First-principles data

[rev-vdW-DF2] Ge2SSe [P21/m, monoclinic], two-dimensional (2D) nanosheet, 1L nanosheet: electron affinity χ = 3.5 eV